Computed values

According to r²SCAN shifted to the HSE06 gap, monoclinic Sr2ScUS6 [P21/c] has a n(589 nm) at 5° from the a axis of 2.61, a refractive index along the b axis at 589 nm of 2.64 and a refractive index at 589 nm approximately along c* of 2.64.